According to r2SCAN, ScCu₂ (#139) has a (1/ρ)(dρ/dT) at 300 K of 0.36 % per K, an electrical resistivity at 77 K of 2.1 μΩ-cm, a lowest 8 nm nanowire resistivity among the three axes at 300 K of 24 μΩ-cm, an electronic mean free path λ at T = 300 K weighted by contribution to the current of 12 nm, a transport relaxation time τ_tr (Drude model, 300 K) of 17 fs and an electronic part of the thermal conductivity at 300 K derived from the electrical resistivity via the W–F law of 58 W/m-K.